Computed values

PdCuSn (space group I4/mmm), (001) surface, 6.8 Å film by r²SCAN+SOC → theoretical Eg 0.00 eV
manganese gold nitride Mn₂AuN (space group R-3m) by LDA → theoretical Eg 0.00 eV
ordered Mg₀.₅Zn₀.₅S (11-20) surface (space group P3m1), 5.8 Å film by GW (G0W0@r²SCAN) → theoretical Eg 5.47 eV
Zn₂SiF₈ (1 0 0) surface (space group C2/m), 8.7 Å film by HSE06 → theoretical Eg 6.40 eV
As₂S₂Se (space group P2₁/c) by HISS → theoretical Eg 2.24 eV [measured: As2S2Se (amorphous): optical gap = 1.79 eV (298 K, glass; edge at 15% transmission, 0.178 cm thick (absorption about 8 cm-1), optical transmission)]
cesium rubidium silver arsenide CsRb₂Ag₃As₂ (space group R-3m) by PBEsol → theoretical Eg 1.21 eV
francium nickel telluride Fr₂Ni₃Te₄ (space group Fmmm) by HISS → theoretical Eg 1.75 eV
intermetallic Ru₄Rh₅ (1 1 0) surface (space group I4/mmm), 11.3 Å film by HSE06 → theoretical Eg 0.00 eV